Simulation summary

Calculations on interstitial O at the Σ3 (112)[1-10] symmetric tilt grain boundary in CsCl-type IrAl (one solute atom per 0.88 nm²) with r²SCAN (remark: not checked against measurements) yield a minimum segregation energy over all sites, referenced to an interstitial site in bulk IrAl (negative = attractive) of -1.87 eV.

Calculations on the etch step (*Si)GeCl3 + Cl(g) → *Si• + GeCl4(g) (Cl• breaking the last Ge-Si back bond, from the Ge side; once the site has reacted with 2 Cl2) on Si0.5Ge0.5(100)-(2×1), with one Cl on each dimer atom (at a site where one Ge atom starts bonded to Cl at 2.17, Cl at 2.18, Cl at 2.19, Si at 2.53 Å, 1.22 nm² cell) with RPBE//r2SCAN+rVV10 (remark: r2SCAN+rVV10 missed its lab check on barriers; a lower path may exist; includes the strain of a crowded layer; one random arrangement of the alloy; semilocal DFT tends to lower or remove radicals' barriers) yield an Ea from the adsorbed state of 0.44 eV, a reverse reaction barrier with the products still adsorbed of 5.41 eV and an overall barrier including desorption (largest rise from any state to a later one) of 0.44 eV.

Calculations on iridium impurity atoms dissolved in WC in P-6m2 (rich limits from the elemental reference phases or the onset of spontaneous vacancy formation, neglecting secondary compound phases) with PBEsol on r2SCAN geometries (remark: the same calculation in r2SCAN missed its lab check) yield an activation energy for W-vacancy-mediated diffusion at equilibrium under W-rich conditions, referenced to the most stable site of 10.48 eV and an equilibrium Ea for W-vacancy-assisted diffusion from the ground-state site, C-rich of 9.98 eV.

Calculations on an In atom (bonded to 4 O; to 5 O without the defect; 2.72 Å from the defect) at an O vacancy (charge 0; the missing O was bonded to 2 In and 2 Ga; nearest metals Ga at 1.7 Å, In at 1.9 Å, Ga at 2.6 Å, In at 2.7 Å and Ga at 3.6 Å) in non-crystalline In–Ga–Zn oxide with [In]:[Ga]:[Zn] = 2:3:1 with HSE06 on r2SCAN geometries (remark: such values missed their lab check, which had only other elements; a learned potential made the glass) yield a ¹¹⁵In quadrupolar coupling constant C_Q of 292 MHz.

Calculations on a Mg–Si defect pair (Mg_C–Si_C) in cubic diamond (C) (charge +1, spin 1/2, about Cs symmetry, nucleus: Mg with 9 C at 1.82 to 2.12 Å and 1 Si at 2.23 Å, part of the defect, 1.85 Å from the atom with the most spin) with DD-PBE0 on HSE06 geometries (remark: probably depends on the cell's size; the isotropic part lacks core polarization) yield a ²⁵Mg Fermi contact term a_iso of 0.83 MHz and an anisotropic ²⁵Mg hyperfine coupling constant b (A∥ = a + 2b) of -1.88 MHz.

With RPBE+D4, we obtain for Mo substituting for Si at the coincidence interface of Si-terminated CoSi2(111) with two sheets of graphene (one solute atom per 1.10 nm², matched at 3:7 surface cells, rotated by 10.9°, graphene strained by 0.1% and 0.1%) (remark: the same calculation in r2SCAN missed its lab check; an idealized interface, with no sites tried inside the graphene) a Δ(2γ_int) per solute atom in the Rice-Wang model, solute on the CoSi₂ fracture surface (negative = embrittling) of 0.06 eV.

With HSE06 (partly with r2SCAN force constants) + T-matrix and Boltzmann transport, we obtain for vanadium substituting for In in wurtzite InN in P6₃mc (charge state +2, free-carrier scattering neglected, defect concentration 1 × 10²⁰ cm⁻³, directionally averaged) (remark: the same calculation in r2SCAN missed its lab check on dopants that give free carriers; the defect's scattering is probably a little low; the change in the bonds probably reaches beyond the atoms calculated; from a small supercell, whose images affect the defect strongly) a reduction in lattice thermal conductivity at 300 K of 52 % and an excess thermal resistivity at 300 K of 8.1 m K/kW.

With rev-vdW-DF2, we obtain for the reaction SiI3N(C(CH3)(NCH(CH3)2))(CH(CH3)2)* → iPr-amd* + SiI3* on Co/Si-terminated CoSi2(110) (iPr-amd: N,N'-diisopropylacetamidinate) (remark: not checked against measurements; a lower, chelated state may have been missed) a surface reaction energy ΔE, each adsorbate in its own cell of -2.08 eV.

Calculations on the transfer of one hydrogen atom from Si₃H₈* to the surface, leaving SiH₃SiHSiH₃*, on NiSi(111) (Ni/Si-terminated, 8.6 preadsorbed CO/nm²) (simulation cell of 1.16 nm² in the surface plane) with rev-vdW-DF2 (remark: not checked against measurements; the surface itself rearranges; the layer rearranges into a higher form than its reference, and a lower one may exist) yield a surface reaction energy ΔE, each adsorbate in its own cell of 0.28 eV.

With r²SCAN, we obtain for a Zn atom (bonded to 4 O; to 5 O without the defect; 2.46 Å from the defect) at an O vacancy holding one H (charge +1; as H on metal; the missing O was bonded to 2 Ga and 2 Zn; nearest metals Ga at 1.8 Å, Ga at 1.9 Å, Zn at 2.5 Å, Zn at 2.7 Å and Zn at 3.3 Å) in amorphous In-Ga-Zn oxide (In:Ga:Zn = 1:1:4) (remark: such values missed their lab check; a learned potential made the glass; includes a lasting rearrangement of the glass) a QCC C_Q for Zn-67 of -13.1 MHz and an EFG asymmetry parameter η of 0.49.

Calculations on a Sc–W defect pair (Sc_Hf–W_Hf) in baddeleyite-type HfO₂ (charge +2, spin 1/2, about C1 symmetry, nucleus: Sc with 7 O at 2.09 to 2.30 Å, part of the defect, 2.18 Å from the atom with the most spin) with DD-PBE0 on HSE06 geometries (remark: transition-metal guests' couplings missed their lab check) yield an a_iso(⁴⁵Sc) of -10.8 MHz and a b(⁴⁵Sc) (where A∥ = a + 2b) of 0.44 MHz.

With HSE, we obtain for a Hf–Si defect pair (Hf_Al–Si_Al) in wurtzite AlN (charge +1, spin 1/2, about C1 symmetry, nucleus: Al with 4 N at 1.87 to 1.90 Å, 3.03 Å from the atom with the most spin) (remark: sensitive to the k-mesh; the isotropic part lacks core polarization) a smallest-magnitude principal component of A(²⁷Al) of 37.4 MHz, a ²⁷Al principal hyperfine constant Aii (middle in magnitude) of 38.1 MHz and a largest-magnitude principal value of the ²⁷Al hyperfine tensor of 38.7 MHz.

With harmonic transition-state theory on RPBE//rev-vdW-DF2, we obtain for the reaction CHCHCHCHCH* → CHCHCCHCH* + H* on Rh(100) a log10(k1/s⁻¹), forward step, T = 200 °C of 12.0, a log10(k1/s⁻¹), forward step, T = 300 °C of 12.2, a log10(k1/s⁻¹), forward step, T = 400 °C of 12.4 and a log₁₀(k_−1/s⁻¹), reverse step, per site with θ = 1 for each reacting adsorbate, T = 300 °C of 7.7.

Calculations on Al on Ge's site in free-standing monolayer GeS (puckered) with rev-vdW-DF2 (remark: such values missed their lab check) yield a (0/-) level relative to the valence band maximum of 1.31 eV, a (0/-) level's depth below the conduction band minimum of 0.35 eV and a (0/-1) charge transition level relative to the vacuum level of -3.85 eV.

With r²SCAN, we obtain for substitutional hydrogen on an oxygen site, H_O, in amorphous indium hafnium zinc oxide (In:Hf:Zn = 3:1:2) (H bound to a pair of In atoms at distances of 1.89 and 2.30 Å, q = 0, no O closer to H than the one at 2.67 Å) (remark: a learned potential made the glass) a Bader charge on H of -0.47 e.

Calculations on P adsorbed on Mo(110) (phosphorus coverage of 1.8 nm⁻², most stable position) with r2SCAN+rVV10 on rescaled rev-vdW-DF2 geometries (remark: the same calculation in rev-vdW-DF2 missed its lab check on pure metals) yield a P adsorbate formation energy relative to PH₃(g) less 3/2 H₂(g) (negative means exothermic) of -2.54 eV.

Calculations on a Ga atom (bonded to 4 O at 1.82 to 1.92 Å) (the higher in coupling of 2 such) in non-crystalline In–Ga–Zn oxide with [In]:[Ga]:[Zn] = 1:2:1 (pristine, quenched model 6) with HSE06 on r2SCAN geometries (remark: such values missed their lab check; a learned potential made the glass) yield a gallium-71 quadrupolar coupling C_Q of 25.4 MHz.

With r2SCAN+rVV10, we obtain for the reaction Ga(OCH3)* + F* + Si(CH3)3(OCH3)(g) → Ga(OCH3)2* + SiF(CH3)3(g) at a top Ga atom (originally bonded to 3 N and 3 F) on GaN (0001) slab carrying 0.75 F per top Ga (lateral cell area of 1.40 nm²) (remark: not checked against measurements; the polar slab has an unscreened field) a reaction energy for uptake of the ligand of -0.70 eV.

With GGA-PBEsol, we obtain for 15-atom copper nanoislands of triangular shape supported on the (111)-oriented surface of Cu in Fm-3m (unreconstructed, monolayer-high, unfaulted stacking, 6×6 supercell, one with A-type edges (square microfacets) and the other with B-type edges (triangular microfacets)) (remark: not checked against measurements; includes the corners and the periodic images) an energy of the A-step island relative to the B-step island of 108 meV and an energy difference between A-step and B-step islands (EA − E_B) per atomic spacing of perimeter of 6.6 meV.

Calculations on an In atom (neighbours O at 2.06, 2.07, 2.29 and 2.39 Å; H at 1.72 Å; nearest metal In at 3.17 Å; 1.72 Å from the defect) at an O vacancy holding two H (charge 0; as two H on metals; the missing O was bonded to 2 In and 1 Ga; nearest metals Ga at 1.9 Å, In at 2.0 Å, In at 2.1 Å, In at 3.4 Å and In at 3.8 Å) in indium gallium oxide (amorphous, 2 In per 1 Ga) with HSE06 on r2SCAN geometries (remark: such values missed their lab check, which had only other elements; a learned potential made the glass; the structure isn't a minimum in HSE06; includes a lasting rearrangement of the glass) yield a ¹¹⁵In quadrupolar coupling constant C_Q of -439 MHz and an EFG asymmetry parameter η of 0.69.

Calculations on interstitial Si (Siᵢ) diffusion in zinc-blende ZnS in F-43m (path: the lowest for long-range travel, charge 0) with HSE (remark: a rival form or path lies close; not checked against measurements) yield a minimum eigenvalue of ΔPij = Pij(saddle) − ⟨Pij(ground state)⟩, averaged over orientations, P being the elastic dipole tensor (positive for expansion) of -6.4 eV, an intermediate principal value of the saddle-point elastic dipole tensor relative to the orientation-averaged ground state (positive = expansive) of -0.1 eV and a highest principal value of the activation elastic dipole tensor (saddle point minus orientation-averaged ground state, positive for expansion) of 3.2 eV.

With r²SCAN, we obtain for a Ga atom (bonded to 5 O; 3.93 Å from the defect) at an O vacancy with one H 2.3 Å away (charge +1; as H on metal; the missing O was bonded to 1 In, 1 Ga and 1 Zn; the metals nearest to the vacant site are In at 2.1 Å, Zn at 2.4 Å, Ga at 3.3 Å, In at 3.5 Å and Zn at 3.7 Å) in InGaZnO₄ (amorphous, low density, 5.24 g/cm³) (remark: such values missed their lab check; a learned potential made the glass; includes a lasting rearrangement of the glass) a gallium-71 quadrupolar coupling C_Q of 17.5 MHz and an EFG asymmetry parameter η of 0.60.

With rev-vdW-DF2, we obtain for Ir(cyclo[CCHCHCHCH])(cod) adsorbed on Ir(100) (cod: 1,5-cyclooctadiene) (remark: this method missed its lab check; an adsorbate's ring lies on the surface, and has nearly left its metal) a formation energy, ΔE_form, using solid Ir, CH₄ gas and H₂ gas as references of 9.53 eV.

With RPBE on rescaled r2SCAN geometries, we obtain for a freestanding 2.95 nm (001) film of NbAs in I4₁md (20-atomic-layer asymmetric slab, ordered O adsorption on the Nb-terminated top side at 8.3 × 10¹⁴ atoms/cm², 300 K, conduction along the high-conductance in-plane <100> axis) (remark: not checked against measurements) a width-normalized ballistic conductance of 6.49 G₀/nm, an area-specific ballistic conductance G_bal/A of 0.169 ×10¹⁵ S/m², a per-area ballistic conductance ratio (G/A)/(G/A)_bulk of 3.17, a CRTA conductivity divided by the bulk value at identical τ of 2.71 and a fraction of the adsorbate-free film's ballistic conductance along the same lattice direction of 0.900.